Within DFT-r2SCAN, an O atom (bonded to 1 In, 1 Ga and 1 Zn; 2.67 Å from the defect) at interstitial H (charge -1; as H on metal; nearest metals In at 1.8 Å, In at 2.2 Å, Ga at 2.7 Å, Zn at 2.8 Å and Ga at 2.9 Å) in amorphous 2:1:2 indium-gallium-zinc oxide (remark: such values missed their lab check; a learned potential made the glass; usually not the lowest form at this charge) is found to have a ¹⁷O C_Q of 4.15 MHz and an electric field gradient asymmetry parameter of 0.17. SiH2CH3 adsorbate on CoSi2(111) (Si termination) precovered with diisopropyl-diazabutadiene at 0.7 nm⁻² (1.49 nm² cell, iPr-dad: 1,4-diisopropyl-1,4-diazabutadiene) was studied in optB88-vdW//rev-vdW-DF2 (remark: the same calculation in rev-vdW-DF2 missed its lab check on clean surfaces; the clean surface's cell may differ in width), where its change in adsorption energy relative to the clean surface (positive = weaker binding) equals -0.08 eV. Within DFT-HSE06, Bi on Al's site in alpha-Al2O3 (R-3c) (charge +1, spin 1/2, about C3 symmetry, nucleus: O with 4 Al at 1.83 to 2.00 Å, 4.2 Å from the atom with the most spin, mean of 3 alike) is found to have a ¹⁷O A_iso of -5.55 MHz, an anisotropic part b of the ¹⁷O hyperfine interaction (A∥ = a_iso + 2b) of -1.98 MHz, a Voronoi atomic spin population ρ of 0.011 electrons, a net s-electron spin within the atom's projector augmented-wave sphere of 0.001 electrons and a p-orbital spin population in the atom's PAW sphere of 0.009 electrons. a single Mg adatom on Ru(10-10) was studied in transition-state theory on r2SCAN+rVV10 with PBEsol's prefactor (remark: this method missed its lab check on barriers; the slab's magnetism may be an artefact), where its k_hop per path along the easiest direction (T = 25 °C) equals 1.7e+10 s⁻¹, its k_hop per path along the easiest direction (T = 100 °C) equals 5.2e+10 s⁻¹ and its k_hop per path along the easiest direction (T = 250 °C) equals 1.9e+11 s⁻¹. A substitutional hydrogen impurity at the tellurium site in cubic Mg3CdTe4 (No. 215) (ordered phase of the alloy) was studied in G0W0 from r2SCAN + r2SCAN+rVV10 relaxation energies (remark: spin-orbit coupling matters here, and is left out; the host's gap may be too narrow; not converged with the cell's size; not checked against measurements), where its charge-state transition level (+1/-1) referenced to the VBM equals 2.21 eV. Within DFT-HSE06, a substitutional phosphorus impurity at the silicon site next to a substitutional boron impurity at the carbon site in 3C-SiC (3C polytype, charge +1, spin 1/2, about Cs symmetry, nucleus: B with 1 P at 1.86 Å and 3 Si at 1.95 to 2.02 Å, part of the defect and with the most spin) (remark: probably depends on the cell's size) is found to have an e²qQ/h for ¹¹B of 1.64 MHz, an asymmetry parameter η of 0.71, a Voronoi atomic spin population ρ of 0.317 electrons, a net s-electron spin within the atom's projector augmented-wave sphere of 0.010 electrons and a p-orbital spin population in the atom's PAW sphere of 0.181 electrons. Within ωB97X-D3(BJ), the gas-phase ligand exchange Nb(CH3)Cl4 + Al(CH3)3 → Nb(CH3)2Cl3 + Al(CH3)2Cl is found to have an entropy change of the reaction at 298 K and 1 bar of 0.7 J/(mol K) and a ΔZPE of reaction of 2.7 kJ/mol. Within r2SCAN-D4//ωB97X-D3(BJ), the gas-phase reaction Hf(CH3)2Cp2 + HOSiH2OSiH2OH → Hf(OSiH2OSiH2OH)(CH3)Cp2 + CH4 (path: direct proton transfer from the second OH; second reactant: a molecular model of a pair of neighbouring silanols; surface modeled: silica) (remark: not checked against measurements) is found to have an activation enthalpy ΔH‡ at 298 K for the singlet pathway from isolated reactants of -0.6 kJ/mol. an added nitrogen atom in amorphous Ti35Al15N50 (in one cell, at the highest saddle of the easiest endless path, with nearby atoms Al 1.87, Ti 1.91, Ti 1.91, Ti 2.19 Å away) was studied in DFT-r2SCAN (remark: a learned potential made the glass; no mode is imaginary here, as the unstable one also moves the host), where its lowest of the three N vibrational frequencies with host atoms fixed equals 304 1/cm, its N vibrational frequency (host atoms fixed, middle of three modes) equals 604 1/cm and its vibrational frequency ν_max of N (highest of 3 modes, fixed host) equals 744 1/cm. A Si atom (bonded to H and 3 Cl, and to 2 O of the surface) of intact adsorbed SiHCl3 on hydroxyl-covered monoclinic ZrO2(-111) with a bridging OH density of 4.5 × 10¹⁴ cm⁻² (surface coverage 0.75 nm⁻²) was studied in r2SCAN+rVV10 (remark: at best metastable, as a reacted form is lower; a bond of the surface opens), where its length of the Si–H bond equals 1.51 Å, its minimum Si–Cl bond length equals 2.13 Å, its largest bond length d(Si–Cl) equals 2.37 Å, its length of the Si-O bond to the substrate equals 1.77 Å and its z coordinate relative to the highest non-hydrogen atom of the slab without adsorbate equals 0.8 Å. Within r2SCAN+rVV10, the etch step (*O)3SiF + CH3F(g) → (*O)2SiF2 + *OCH3 (CH3F breaking the Si-O back bond) on amorphous SiO2 surface with 4.1 fluorine atoms per square nanometer (at the Si atom initially bonded to one F (1.56 Å) and three O (1.61, 1.62, 1.64 Å), 1.61 Å bond cleaved, 1.45 nm² surface cell) (remark: not checked against measurements; one patch of a glass that a learned potential made; one site of one small amorphous model; the surface is metastable, as it has a lower form) is found to have a binding energy of the reactant to the surface (negative if bound) of -0.35 eV and a reaction energy E_rxn of product formation at the best site located, referenced to infinitely separated reactants of -1.35 eV. Within DFT-r2SCAN, a substitutional palladium impurity at the indium site in cubic InP (No. 216) (lowest formation energy configuration for each q) (remark: the spin is unsure) is found to have a P_min (q = -1, E_F at VBM), lowest principal value of the elastic dipole tensor P_ij (P > 0 for expansion) of -8.0 eV, an intermediate principal value of the elastic dipole tensor (positive = expansive) for charge state -1, Fermi level at the VBM of -7.2 eV and a largest elastic dipole eigenvalue at charge -1, Fermi energy at the valence-band maximum (positive if the lattice expands) of -1.4 eV. the reaction AlCl3* → AlCl2* + Cl* on Al-terminated Al3Ta(110) precovered with 15.1 F per nm² (1.4 nm² cell) was studied in rev-vdW-DF2 (remark: this method missed its lab check on clean surfaces' barriers; the surface itself rearranges; counts from the reactant's rearranged layer; the search may have missed a lower arrangement of the layer; may include a further rebuilding of the surface; it binds differently on the clean surface), where its ΔE_TS relative to the clean surface (gas-phase reference for both) equals 0.53 eV. Within r2SCAN + T-matrix, a substitutional beryllium impurity at the gallium site in rhombohedral ZnInGaO4 (No. 160) (modeled as ordered, charge state q = -1) (remark: not checked against measurements; the defect's scattering is probably a little low; a charged defect's resonance can depend on the cell's size; the real, disordered material conducts heat much less well) is found to have a ν_res, lowest resonant scattering frequency of phonons, sharp or broad, from phase shifts of 3.9 THz. Within RPBE//r2SCAN+rVV10, the removal of one surface atom as W(g) on initially unpassivated tungsten (110) surface with nitrogen adsorbed to an areal density of 10.6 atoms/nm² (lateral cell area of 0.85 nm²) (remark: not checked against measurements; a rebuilt layer, which a real surface needn't reach; an upper bound) is found to have a ΔE_removal at the most favorable site found, with any ligands drawn from the surface of 8.38 eV. Within LAK on r2SCAN geometries, an O atom (bonded to 2 Ga and 1 Zn; 3.28 Å from the defect) at an O vacancy (charge +2; the missing O was bonded to 3 In and 1 Ga; nearest metals In at 2.4 Å, In at 2.4 Å, In at 2.5 Å, Ga at 2.6 Å and Ga at 2.6 Å) in amorphous In-Ga-Zn oxide (In:Ga:Zn = 2:3:1) (remark: such values missed their lab check; a learned potential made the glass; includes a lasting rearrangement of the glass) is found to have a ¹⁷O C_Q of 5.01 MHz. the intermediate in the aqueous cleavage of the In-O bond of In(OH)2(H2O)-OZn(OH)(H2O)2 (a cluster model of an oxide of In, Ga, Zn or Sn, such as IGZO or ITO) by HCl (3 further explicit waters, etchant at 1 mol/L, its parts already together, a path on which the metal first binds the new group; at this point: with the bond whole and a new group other than water on the metal) was studied in B3LYP-D4/C-PCM, where its In-O bond distance (bond to the leaving group) equals 2.195 Å, its length of the new In-Cl bond equals 2.495 Å and its angle between the newly formed bond and the leaving-group bond equals 170 deg. InMe3 adsorbed on Ge(100)-(2×1), with one SH and one H on each dimer, and every SH on the same side of the row (coverage 0.78 per nm², intact) was studied in RPBE-D3//r2SCAN+rVV10 (remark: not checked against measurements; at best metastable, as a reacted form is lower in r2SCAN+rVV10), where its adsorption energy E_ads (negative = exothermic) equals -0.60 eV. hexagonal WC (No. 187) (WC-type phase, under pure shear stress on (11-22) along [-1-123]) was studied in RPBE, where its Cauchy shear stress at 1.4% shear strain equals 4.32 GPa, its Cauchy shear stress at 3.5% shear strain equals 11.0 GPa, its Cauchy shear stress at 7% shear strain equals 22.5 GPa, its Cauchy shear stress at 10.5% shear strain equals 33.8 GPa, its Cauchy shear stress at 14% shear strain equals 44.8 GPa and its Cauchy shear stress at 17.5% shear strain equals 55.1 GPa. one Br atom on a suspended h-BN monolayer with a B-centred tetravacancy (the B and its three nearest neighbours removed) was studied in rev-vdW-DF2 on r2SCAN+rVV10 geometries (remark: r2SCAN+rVV10 missed the one such barrier measured; bonds of the sheet break open; partly strain, at r2SCAN+rVV10's lattice constant), where its permeation barrier across the sheet relative to the landing site equals 1.55 eV, its E(TS) − E(sheet) − E(free atom) for passage through the sheet equals -0.02 eV, its through-sheet TS energy relative to ½ Br2 equals 1.22 eV and its transition-state energy for passing through, relative to an adatom on the pristine sheet equals 0.57 eV. Within DFT-HSE06, a boron-site vacancy next to a substitutional silicon impurity at the boron site in cubic BN (No. 216) (charge -1, spin 1/2, about Cs symmetry, nucleus: N with 3 B at 1.52 Å, with the most spin) is found to have a ¹⁴N HFC principal value A_ii (lowest in magnitude) of 17.8 MHz, a principal component of A(¹⁴N) with the second-largest magnitude of 17.8 MHz, a ¹⁴N hyperfine A-tensor eigenvalue with the largest absolute value of 132 MHz and a core-polarization contribution to the ¹⁴N isotropic hyperfine coupling constant of -37.7 MHz. Within RPBE, hexagonal Co (No. 194) (equitriaxial tensile stress state) (remark: past the first instability in PBEsol) is found to have a negative pressure −P at an average linear strain of 8% of 25.6 GPa, a negative pressure −P at an average linear strain of 10% of 27.8 GPa, a negative pressure −P at an average linear strain of 12% of 29.0 GPa, a negative pressure −P at an average linear strain of 14% of 29.5 GPa, a negative pressure −P at an average linear strain of 16% of 29.5 GPa and a negative pressure −P at an average linear strain of 18% of 29.0 GPa. a Si vacancy near the interface of pseudomorphic Si0.75Ge0.25 on Si(001) (3.4 Å into the Si0.75Ge0.25 from interface 1) was studied in HISS (remark: one site in one model; a nearby site is lower; a lower state of another sort isn't counted; the same calculation in HSE06 missed its lab check), where its Fermi level position above the Si0.75Ge0.25 VBM where the stable charge state changes between +1 and 0 equals 0.04 eV and its Fermi level position above the Si0.75Ge0.25 VBM where the stable charge state changes between 0 and -2 equals 0.61 eV. Within LAK on r2SCAN geometries, an O atom (bonded to 2 In and 1 Ga; to 3 In and 1 Ga without the defect; 2.55 Å from the defect) at interstitial H (charge -1; as H on metal; nearest metals In at 1.8 Å, In at 2.0 Å, Ga at 2.9 Å, In at 3.1 Å and In at 3.3 Å) in amorphous In-Ga oxide (In:Ga = 3:1) (remark: such values missed their lab check; a learned potential made the glass; usually not the lowest form at this charge) is found to have a ¹⁷O C_Q of -2.75 MHz. Within G0W0@ωB97X-D3(BJ)//ωB97X-D3(BJ), gaseous SiH2ClBr (name: bromochlorosilane) is found to have a BE of occupied level 1 (levels counted from the highest, degeneracies grouped) of 11.3 eV, a BE of occupied level 2 (levels counted from the highest, degeneracies grouped) of 12.2 eV, a BE of occupied level 3 (levels counted from the highest, degeneracies grouped) of 13.8 eV, a BE of occupied level 4 (levels counted from the highest, degeneracies grouped) of 14.3 eV, a BE of occupied level 5 (levels counted from the highest, degeneracies grouped) of 14.4 eV and a BE of occupied level 6 (levels counted from the highest, degeneracies grouped) of 18.4 eV. polar orthorhombic (Pca21) ZrO2 with Mg on 6.25% of the cation sites and W on 6.25% of the cation sites (stress-free, one quasi-random Zr28Mg2W2O64 cell) was studied in r2SCAN+rVV10 (remark: not checked against measurements), where its a-axis lattice parameter equals 5.260 Å, its b equals 5.035 Å and its c-axis length equals 5.068 Å. Within PBE0-D3(BJ)//ωB97X-D3(BJ), the gas-phase reaction Hf(MeCp)2(CH3)2 + cyclo[OSiH2OSiH2OSiH2] → Hf(OSiH2OSiH2OSiH2(cyclo[C(CH3)CHCHCHCH]))(MeCp)(CH3)2 (second reactant: a molecular model of a siloxane ring of three Si; surface modeled: silica) (remark: not checked against measurements; another of the model's groups binds in the highest saddle, which may lie too low) is found to have an activation enthalpy ΔH‡ at 298 K for the singlet pathway from isolated reactants of 175.0 kJ/mol. Within HSE06 on r2SCAN geometries (VASP), O_Si at the (111) extrinsic stacking fault in cubic Si (No. 227) (0 charge state, referenced to the corresponding site in the bulk) (remark: not checked against measurements) is found to have a site energy at 1.2 Å from the fault center (cubic stacking) of 0.005 eV, a relative energy of the site with local hexagonal stacking at a distance of 2.0 Å from the middle of the fault of 0.036 eV and a site energy at 5.1 Å from the fault center (cubic stacking) of -0.024 eV. Within transition-state theory with Eckart tunneling on r2SCAN-D4//ωB97X-D3(BJ), SiBr4 + SiH2I2 → SiBr3I + SiH2BrI (gas-phase ligand exchange) (remark: not checked against measurements) is found to have a log10 k at 100 °C (high-pressure limit, k in cm³ molecule⁻¹ s⁻¹) of -39.1, a log10 k at 200 °C (high-pressure limit, k in cm³ molecule⁻¹ s⁻¹) of -34.0, a log10 k at 300 °C (high-pressure limit, k in cm³ molecule⁻¹ s⁻¹) of -30.7 and a log10 k at 400 °C (high-pressure limit, k in cm³ molecule⁻¹ s⁻¹) of -28.4. Within PBEsol (partly with r2SCAN force constants) + T-matrix and Boltzmann transport, nickel at an interstitial site in c-In2O3 (charge state +2, 2 unpaired electrons, free-carrier scattering neglected, defect concentration 1 × 10²⁰ cm⁻³) (remark: the same calculation in r2SCAN missed its lab check on dopants that give free carriers; the defect's scattering is probably a little low; leaves out scattering by the defect's spin or reorientation) is found to have a mean phonon-defect scattering rate at 0.5 THz (force-constant perturbation only) of 0.051 ns⁻¹, a mean phonon-defect scattering rate at 1 THz (force-constant perturbation only) of 0.91 ns⁻¹, a mean phonon-defect scattering rate at 1.5 THz (force-constant perturbation only) of 5.6 ns⁻¹, a mean phonon-defect scattering rate at 2 THz (force-constant perturbation only) of 23 ns⁻¹, a mean phonon-defect scattering rate at 3 THz (force-constant perturbation only) of 85 ns⁻¹ and a mean phonon-defect scattering rate at 4 THz (force-constant perturbation only) of 93 ns⁻¹. a shorted capacitor of polar (Pca21) Hf0.5Zr0.5O2 (001) between Ti-ended TiN(111) electrodes (8 cation planes thick, ordered alloy, rock-salt TiN strained to fit the film, abrupt single-domain model, polarization counted from cubic fluorite, with Al in place of the metal of the electrode's first plane at its top interface, polarized toward the top interface) was studied in r2SCAN+rVV10 (remark: not checked against measurements; the film became distorted at an interface), where its P_z(mid-film structure) − P_z(cubic fluorite) at zero field equals 48.7 μC/cm², its electric displacement at the centre of the film equals 46.8 μC/cm², its out-of-plane strain at the film center relative to bulk with the same in-plane lattice parameters equals 0.1 % and its average out-of-plane polar off-centering of cations relative to anions in the bulk equals 0.29 Å. Within PBE0-D3(BJ)//ωB97X-D3(BJ), SiCl3CH3 + Al(CH3)3 → SiCl2(CH3)2 + Al(CH3)2Cl (gas-phase ligand exchange) (remark: not checked against measurements) is found to have a ΔH of reaction at 298 K of -89.2 kJ/mol.